Relaxed structures from a DFT study of these cases, among others:
- a bilayer of GaSe-type GaInS2 (S-Ga-In-S from the bottom) in AbbA BccB stacking; sites lettered from the bottom, anions in capitals
- a bilayer of GaSe-type GaInS2 (S-Ga-In-S from the bottom) in AbbA CaaC stacking; sites lettered from the bottom, anions in capitals
- a bilayer of GaSe-type GaInS2 (S-Ga-In-S from the bottom) midway between AbbA BccB and AbbA CaaC stacking; sites lettered from the bottom, anions in capitals
- a bilayer of GaSe-type GaInS2 (S-Ga-In-S from the bottom) in AbbA AbbA stacking; sites lettered from the bottom, anions in capitals
- a bilayer of GaSe-type GaInS2 (S-Ga-In-S from the bottom) sliding from AbbA BccB to AbbA CaaC stacking; sites lettered from the bottom, anions in capitals
- a bilayer of GaSe-type GaInS2 (S-Ga-In-S from the bottom) with its upper layer shifted 1/6 of the cell's long diagonal from AbbA AbbA stacking; sites lettered from the bottom, anions in capitals
- a bilayer of GaSe-type GaInS2 (S-Ga-In-S from the bottom) with its upper layer shifted 5/12 of the cell's long diagonal from AbbA AbbA stacking; sites lettered from the bottom, anions in capitals
- a bilayer of GaSe-type GaInS2 (S-Ga-In-S from the bottom) with its upper layer shifted 7/12 of the cell's long diagonal from AbbA AbbA stacking; sites lettered from the bottom, anions in capitals

They can include metastable forms, forms that only their symmetry keeps from distorting, and reference structures, such as a clean host or a free molecule. Many lattices were held, and may come from another functional.

A free-standing sheet (2 Ga, 2 In and 4 S atoms), relaxed in r2SCAN+rVV10:
8
Lattice="3.2124 -1.8547 0 3.2124 1.8547 0 0 0 28" pbc="T T F"
S 0 0 7.205
Ga 2.142 0 8.228
In 2.142 0 10.846
S 0 0 12.112
S 0 0 15.89
Ga 2.142 0 16.912
In 2.142 0 19.531
S 0 0 20.795

A free-standing sheet (2 Ga, 2 In and 4 S atoms), relaxed in r2SCAN+rVV10 with the layers' lateral shift held:
8
Lattice="3.2124 -1.8547 0 3.2124 1.8547 0 0 0 28" pbc="T T F"
S 0.017 0 7.349
Ga 2.16 0 8.372
In 2.126 0 10.991
S 6.406 0 12.256
S 1.09 0 15.745
Ga 3.227 0 16.767
In 3.196 0 19.386
S 1.054 0 20.65

A free-standing sheet (2 Ga, 2 In and 4 S atoms), relaxed in r2SCAN+rVV10:
8
Lattice="3.2124 -1.8547 0 3.2124 1.8547 0 0 0 28" pbc="T T F"
S 0 0 7.552
Ga 2.142 0 8.574
In 2.142 0 11.193
S 0 0 12.456
S 2.142 0 15.545
Ga 4.283 0 16.565
In 4.283 0 19.184
S 2.142 0 20.449

A free-standing sheet (2 Ga, 2 In and 4 S atoms), relaxed in r2SCAN+rVV10 with the layers' lateral shift held:
8
Lattice="3.2124 -1.8547 0 3.2124 1.8547 0 0 0 28" pbc="T T F"
S 6.416 0 7.517
Ga 2.132 0 8.539
In 2.151 0 11.158
S 0.009 0 12.422
S 2.669 0 15.58
Ga 4.814 0 16.6
In 4.825 0 19.219
S 2.683 0 20.484

A free-standing sheet (2 Ga, 2 In and 4 S atoms), relaxed in r2SCAN+rVV10 with the layers' lateral shift held:
8
Lattice="3.2124 -1.8547 0 3.2124 1.8547 0 0 0 28" pbc="T T F"
S 6.422 0 7.485
Ga 2.138 0 8.507
In 2.146 0 11.126
S 0.002 0 12.39
S 3.213 0 15.611
Ga 5.357 0 16.632
In 5.352 0 19.251
S 3.211 0 20.515

A free-standing sheet (2 Ga, 2 In and 4 S atoms), relaxed in r2SCAN+rVV10 with the layers' lateral shift held:
8
Lattice="3.2124 -1.8547 0 3.2124 1.8547 0 0 0 28" pbc="T T F"
S 0.005 0 7.509
Ga 2.147 0 8.532
In 2.138 0 11.151
S 6.418 0 12.414
S 3.757 0 15.587
Ga 5.898 0 16.608
In 5.881 0 19.226
S 3.739 0 20.491

A free-standing sheet (2 Ga, 2 In and 4 S atoms), relaxed in r2SCAN+rVV10:
8
Lattice="3.2124 -1.8547 0 3.2124 1.8547 0 0 0 28" pbc="T T F"
S 0 0 7.54
Ga 2.142 0 8.563
In 2.142 0 11.182
S 0 0 12.445
S 4.283 0 15.556
Ga 0 0 16.577
In 0 0 19.196
S 4.283 0 20.46

A free-standing sheet (2 Ga, 2 In and 4 S atoms), relaxed in r2SCAN+rVV10 with the layers' lateral shift held:
8
Lattice="3.2124 -1.8547 0 3.2124 1.8547 0 0 0 28" pbc="T T F"
S 6.411 0 7.349
Ga 2.127 0 8.372
In 2.154 0 10.991
S 0.016 0 12.256
S 5.336 0 15.745
Ga 1.057 0 16.767
In 1.087 0 19.386
S 5.37 0 20.65

A free-standing sheet (2 Ga, 2 In and 4 S atoms), relaxed in rev-vdW-DF2:
8
Lattice="3.2338 -1.867 0 3.2338 1.867 0 0 0 28" pbc="T T F"
S 0 0 7.196
Ga 2.156 0 8.236
In 2.156 0 10.87
S 0 0 12.152
S 0 0 15.85
Ga 2.156 0 16.891
In 2.156 0 19.525
S 0 0 20.804

A free-standing sheet (2 Ga, 2 In and 4 S atoms), relaxed in rev-vdW-DF2 with the layers' lateral shift held:
8
Lattice="3.2338 -1.867 0 3.2338 1.867 0 0 0 28" pbc="T T F"
S 0.018 0 7.339
Ga 2.173 0 8.379
In 2.14 0 11.013
S 6.448 0 12.295
S 1.096 0 15.707
Ga 3.247 0 16.748
In 3.218 0 19.382
S 1.062 0 20.661

A free-standing sheet (2 Ga, 2 In and 4 S atoms), relaxed in rev-vdW-DF2:
8
Lattice="3.2338 -1.867 0 3.2338 1.867 0 0 0 28" pbc="T T F"
S 0 0 7.541
Ga 2.156 0 8.581
In 2.156 0 11.214
S 0 0 12.494
S 2.156 0 15.506
Ga 4.312 0 16.546
In 4.312 0 19.181
S 2.156 0 20.46

A free-standing sheet (2 Ga, 2 In and 4 S atoms), relaxed in rev-vdW-DF2 with the layers' lateral shift held:
8
Lattice="3.2338 -1.867 0 3.2338 1.867 0 0 0 28" pbc="T T F"
S 6.457 0 7.505
Ga 2.145 0 8.545
In 2.166 0 11.179
S 0.011 0 12.459
S 2.686 0 15.542
Ga 4.846 0 16.582
In 4.857 0 19.216
S 2.701 0 20.495

A free-standing sheet (2 Ga, 2 In and 4 S atoms), relaxed in rev-vdW-DF2 with the layers' lateral shift held:
8
Lattice="3.2338 -1.867 0 3.2338 1.867 0 0 0 28" pbc="T T F"
S 6.464 0 7.471
Ga 2.152 0 8.511
In 2.161 0 11.145
S 0.003 0 12.425
S 3.234 0 15.575
Ga 5.393 0 16.616
In 5.388 0 19.25
S 3.232 0 20.529

A free-standing sheet (2 Ga, 2 In and 4 S atoms), relaxed in rev-vdW-DF2 with the layers' lateral shift held:
8
Lattice="3.2338 -1.867 0 3.2338 1.867 0 0 0 28" pbc="T T F"
S 0.005 0 7.495
Ga 2.16 0 8.534
In 2.153 0 11.169
S 6.461 0 12.448
S 3.782 0 15.552
Ga 5.937 0 16.593
In 5.92 0 19.227
S 3.764 0 20.506

A free-standing sheet (2 Ga, 2 In and 4 S atoms), relaxed in rev-vdW-DF2:
8
Lattice="3.2338 -1.867 0 3.2338 1.867 0 0 0 28" pbc="T T F"
S 0 0 7.528
Ga 2.156 0 8.568
In 2.156 0 11.202
S 0 0 12.481
S 4.312 0 15.519
Ga 0 0 16.559
In 0 0 19.194
S 4.312 0 20.472

A free-standing sheet (2 Ga, 2 In and 4 S atoms), relaxed in rev-vdW-DF2 with the layers' lateral shift held:
8
Lattice="3.2338 -1.867 0 3.2338 1.867 0 0 0 28" pbc="T T F"
S 6.452 0 7.336
Ga 2.141 0 8.376
In 2.168 0 11.01
S 0.017 0 12.292
S 5.371 0 15.71
Ga 1.063 0 16.751
In 1.094 0 19.385
S 5.407 0 20.664

A free-standing sheet (2 Ga, 2 In and 4 S atoms), relaxed in optB86b-vdW:
8
Lattice="3.2249 -1.8619 0 3.2249 1.8619 0 0 0 28" pbc="T T F"
S 0 0 7.198
Ga 2.15 0 8.241
In 2.15 0 10.87
S 0 0 12.157
S 0 0 15.845
Ga 2.15 0 16.889
In 2.15 0 19.518
S 0 0 20.802

A free-standing sheet (2 Ga, 2 In and 4 S atoms), relaxed in optB86b-vdW with the layers' lateral shift held:
8
Lattice="3.2249 -1.8619 0 3.2249 1.8619 0 0 0 28" pbc="T T F"
S 0.018 0 7.338
Ga 2.167 0 8.38
In 2.134 0 11.009
S 6.43 0 12.296
S 1.094 0 15.706
Ga 3.239 0 16.749
In 3.208 0 19.378
S 1.058 0 20.662

A free-standing sheet (2 Ga, 2 In and 4 S atoms), relaxed in optB86b-vdW:
8
Lattice="3.2249 -1.8619 0 3.2249 1.8619 0 0 0 28" pbc="T T F"
S 0 0 7.535
Ga 2.15 0 8.578
In 2.15 0 11.207
S 0 0 12.492
S 2.15 0 15.509
Ga 4.3 0 16.552
In 4.3 0 19.181
S 2.15 0 20.465

A free-standing sheet (2 Ga, 2 In and 4 S atoms), relaxed in optB86b-vdW with the layers' lateral shift held:
8
Lattice="3.2249 -1.8619 0 3.2249 1.8619 0 0 0 28" pbc="T T F"
S 6.439 0 7.501
Ga 2.139 0 8.544
In 2.16 0 11.173
S 0.011 0 12.458
S 2.679 0 15.543
Ga 4.833 0 16.586
In 4.844 0 19.215
S 2.694 0 20.499

A free-standing sheet (2 Ga, 2 In and 4 S atoms), relaxed in optB86b-vdW with the layers' lateral shift held:
8
Lattice="3.2249 -1.8619 0 3.2249 1.8619 0 0 0 28" pbc="T T F"
S 6.446 0 7.468
Ga 2.146 0 8.511
In 2.155 0 11.14
S 0.003 0 12.425
S 3.225 0 15.576
Ga 5.378 0 16.619
In 5.373 0 19.248
S 3.223 0 20.532

A free-standing sheet (2 Ga, 2 In and 4 S atoms), relaxed in optB86b-vdW with the layers' lateral shift held:
8
Lattice="3.2249 -1.8619 0 3.2249 1.8619 0 0 0 28" pbc="T T F"
S 0.005 0 7.49
Ga 2.155 0 8.533
In 2.147 0 11.162
S 6.443 0 12.447
S 3.771 0 15.554
Ga 5.921 0 16.597
In 5.903 0 19.226
S 3.754 0 20.51

A free-standing sheet (2 Ga, 2 In and 4 S atoms), relaxed in optB86b-vdW:
8
Lattice="3.2249 -1.8619 0 3.2249 1.8619 0 0 0 28" pbc="T T F"
S 0 0 7.523
Ga 2.15 0 8.566
In 2.15 0 11.195
S 0 0 12.479
S 4.3 0 15.521
Ga 0 0 16.565
In 0 0 19.194
S 4.3 0 20.478

A free-standing sheet (2 Ga, 2 In and 4 S atoms), relaxed in optB86b-vdW with the layers' lateral shift held:
8
Lattice="3.2249 -1.8619 0 3.2249 1.8619 0 0 0 28" pbc="T T F"
S 6.434 0 7.335
Ga 2.135 0 8.378
In 2.163 0 11.007
S 0.018 0 12.294
S 5.355 0 15.708
Ga 1.059 0 16.752
In 1.092 0 19.381
S 5.393 0 20.665

A free-standing sheet (2 Ga, 2 In and 4 S atoms), relaxed in LDA:
8
Lattice="3.17 -1.8302 0 3.17 1.8302 0 0 0 27" pbc="T T F"
S 0 0 6.795
Ga 2.113 0 7.823
In 2.113 0 10.405
S 0 0 11.678
S 0 0 15.323
Ga 2.113 0 16.352
In 2.113 0 18.934
S 0 0 20.204

A free-standing sheet (2 Ga, 2 In and 4 S atoms), relaxed in LDA with the layers' lateral shift held:
8
Lattice="3.17 -1.8302 0 3.17 1.8302 0 0 0 27" pbc="T T F"
S 0.013 0 6.943
Ga 2.126 0 7.97
In 2.102 0 10.552
S 6.326 0 11.825
S 1.07 0 15.176
Ga 3.179 0 16.205
In 3.159 0 18.787
S 1.045 0 20.057

A free-standing sheet (2 Ga, 2 In and 4 S atoms), relaxed in LDA:
8
Lattice="3.17 -1.8302 0 3.17 1.8302 0 0 0 27" pbc="T T F"
S 0 0 7.174
Ga 2.113 0 8.201
In 2.113 0 10.783
S 0 0 12.056
S 2.113 0 14.945
Ga 4.227 0 15.973
In 4.227 0 18.556
S 2.113 0 19.827

A free-standing sheet (2 Ga, 2 In and 4 S atoms), relaxed in LDA with the layers' lateral shift held:
8
Lattice="3.17 -1.8302 0 3.17 1.8302 0 0 0 27" pbc="T T F"
S 6.33 0 7.135
Ga 2.103 0 8.162
In 2.124 0 10.744
S 0.011 0 12.017
S 2.634 0 14.984
Ga 4.751 0 16.013
In 4.761 0 18.595
S 2.648 0 19.865

A free-standing sheet (2 Ga, 2 In and 4 S atoms), relaxed in LDA with the layers' lateral shift held:
8
Lattice="3.17 -1.8302 0 3.17 1.8302 0 0 0 27" pbc="T T F"
S 6.336 0 7.094
Ga 2.109 0 8.121
In 2.118 0 10.703
S 0.003 0 11.976
S 3.171 0 15.025
Ga 5.286 0 16.054
In 5.281 0 18.636
S 3.168 0 19.907

A free-standing sheet (2 Ga, 2 In and 4 S atoms), relaxed in LDA with the layers' lateral shift held:
8
Lattice="3.17 -1.8302 0 3.17 1.8302 0 0 0 27" pbc="T T F"
S 0.004 0 7.118
Ga 2.117 0 8.145
In 2.111 0 10.727
S 6.335 0 12
S 3.706 0 15.001
Ga 5.819 0 16.029
In 5.804 0 18.612
S 3.69 0 19.882

A free-standing sheet (2 Ga, 2 In and 4 S atoms), relaxed in LDA:
8
Lattice="3.17 -1.8302 0 3.17 1.8302 0 0 0 27" pbc="T T F"
S 0 0 7.159
Ga 2.113 0 8.186
In 2.113 0 10.769
S 0 0 12.041
S 4.227 0 14.959
Ga 0 0 15.988
In 0 0 18.571
S 4.227 0 19.841

A free-standing sheet (2 Ga, 2 In and 4 S atoms), relaxed in LDA with the layers' lateral shift held:
8
Lattice="3.17 -1.8302 0 3.17 1.8302 0 0 0 27" pbc="T T F"
S 6.33 0 6.94
Ga 2.103 0 7.968
In 2.122 0 10.549
S 0.012 0 11.823
S 5.27 0 15.179
Ga 1.046 0 16.207
In 1.069 0 18.789
S 5.296 0 20.059

A free-standing sheet (2 Ga, 2 In and 4 S atoms), relaxed in r2SCAN+rVV10 with the layers' lateral shift held:
8
Lattice="3.2124 -1.8547 0 3.2124 1.8547 0 0 0 28" pbc="T T F"
S 3.21 1.84 7.425
Ga 2.138 -0.016 8.448
In 2.145 0.014 11.067
S 3.215 -1.837 12.331
S 3.212 0.447 15.67
Ga 5.355 0.452 16.692
In 5.354 0.478 19.31
S 3.213 0.478 20.575
